First-principles data

When W2SSeTe2 (space group P3m1) (-1.5% biaxial strain in the (0001) plane) is calculated with DFT-LDA, the volume is 20.5 Å³/atom.
When ordered Mg<sub>0.25</sub>Hg<sub>0.75</sub>S (space group Amm2) is calculated with DFT (PBE) (remark: doubtful), the volume is 25.9 Å³/atom.